Computed values

Q: What does one-shot HSE06 on r2SCAN+rVV10 orbitals and geometries give for a Pbcn GeO<sub>2</sub> (100) slab model (α-PbO<sub>2</sub> prototype, 12 cation layers, no substrate) (orientation given in the axes of a 4.3 × 5.3 × 4.8 Å cell, both faces clean) (remark: not checked against measurements; the k-mesh can miss a band edge)?
A: The ionisation energy (mean of both faces) is 9.65 eV, the electron affinity (mean of both faces) is 6.11 eV and the calculated band gap (counting any surface states) is 3.5 eV.